Rh(CH3)(CO)2/RhAl(110) with mixed Al/Rh termination was studied in rev-vdW-DF2, where its d(Rh_ads–Al_surf), shortest equals 2.41 angstrom, its shortest Rh_ads–Rh_surf distance equals 2.80 angstrom, its d(C_ads–Rh_surf), shortest equals 2.12 angstrom, its maximum Rh-C bond length within the adsorbate equals 2.14 angstrom, its maximum C-H bond length within the adsorbate equals 1.10 angstrom and its C-O bond length of the adsorbed species equals 1.17 angstrom.